Calculations on a Pb dopant on a Si site (Pb_Si) (site 1 of 3) in Zn3MgBa2Si4 (#115) (Pb doping level: 12.5%) with rMS-RPBEl (remark: doubtful) yield a density of states within about 0.4 eV of the Fermi level of 0.269 states/eV per atom.